| Crystal | Symmetry | System | Method | Result | experiment |
|---|---|---|---|---|---|
| AlSi$_2$B$_2$O$_6$N$_2$H | C2 | - | r²SCAN | volumetric mass density 2.63 g cm⁻³; cohesive energy 6.27 eV atom⁻¹ | - |
| Al$_9$Fe$_2$Ba | P6/mmm | - | r²SCAN | volumetric mass density 3.76 g cm⁻³; signed distance to the hull of all other phases (positive above) -11 meV per atom; cohesive energy 3.91 eV atom⁻¹; density of states at the Fermi level 0.46 per eV per atom | density = 3.64 g/cm³ (single crystal, measured density) |
| AgNaSi$_2$O$_3$Se$_2$ | P2 | - | r²SCAN | volumetric mass density 3.49 g cm⁻³; signed distance to the hull of all other phases (positive above) 73 meV per atom; cohesive energy 4.79 eV atom⁻¹ | - |
| CaBeO2 | Cmcm | - | r²SCAN | volumetric mass density 2.44 g cm⁻³; cohesive energy 5.90 eV atom⁻¹ | - |
| Ag3BiRu2(SO4)6 | C2 | - | r²SCAN+U | volumetric mass density 4.51 g cm⁻³; signed distance to the hull of all other phases (positive above) -19 meV per atom | - |
| Ga$_2$Zr | Cmmm | - | r²SCAN | volumetric mass density 7.21 g cm⁻³; signed distance to the hull of all other phases (positive above) 26 meV per atom; cohesive energy 4.41 eV atom⁻¹; density of states at the Fermi level 0.31 per eV per atom | - |
| Ga$_2$Ru$_5$Zr$_2$ | Cmcm | - | r²SCAN | volumetric mass density 10.05 g cm⁻³; signed distance to the hull of all other phases (positive above) 64 meV per atom; cohesive energy 5.87 eV atom⁻¹; density of states at the Fermi level 0.57 per eV per atom | - |
| CuNa$_2$P | Cmcm | - | r²SCAN | volumetric mass density 3.01 g cm⁻³; signed distance to the hull of all other phases (positive above) -37 meV per atom; cohesive energy 2.83 eV atom⁻¹ | - |
| niobium monoboride | Pnma | - | r²SCAN | volumetric mass density 7.53 g cm⁻³; signed distance to the hull of all other phases (positive above) 6 meV per atom; cohesive energy 7.13 eV atom⁻¹; density of states at the Fermi level 0.20 per eV per atom | NbB (δ, CrB type, Cmcm): density = 7.57 g/cm³ |
| alpha-cadmium diphosphide | - | - | r²SCAN | volumetric mass density 4.13 g cm⁻³; signed distance to the hull of all other phases (positive above) -45 meV per atom; cohesive energy 2.82 eV atom⁻¹ | density = 4.19 g/cm³ (α, single crystal, directly measured density) |
| TiAl$_4$O$_8$ | C2/m | - | r²SCAN | volumetric mass density 3.57 g cm⁻³; signed distance to the hull of all other phases (positive above) 21 meV per atom; cohesive energy 6.50 eV atom⁻¹ | - |
| Hg$_4$Ti$_4$C$_3$ | P$\bar{3}$m1 | spin polarisation off | r²SCAN | volumetric mass density 10.27 g cm⁻³; cohesive energy 4.55 eV atom⁻¹; density of states at the Fermi level 0.349 per eV per atom | - |